First-principles data

## OH-terminated amorphous HfO₂ (6.7 OH nm⁻²), reaction [C4H9S]* + LaCp3 → C5H5* + [C4H9S]La(C5H5)2* (LaCp3 = tris(cyclopentadienyl)lanthanum) at a full inhibitor layer of butanethiol (bound by BuSH + OH* → C4H9S* + H2O; 3.3 per nm²), 1.19 nm² slab cell, gas phase at 10 Pa
transition-state theory on r²SCAN+rVV10 results
remark: not checked against measurements; an unconfirmed saddle; in the adsorbed product the ligand only bridges to the surface; one patch of a glass that a learned potential made; the product can fall back, so it assumes a further step that takes 1 s; with estimated vibrations
log10 of the net rate per site in s⁻¹, ignoring competing reactions (150 °C): -8.5
log10 of the net rate per site in s⁻¹, ignoring competing reactions (250 °C): -9.7
log10 of the net rate per site in s⁻¹, ignoring competing reactions (350 °C): -10.6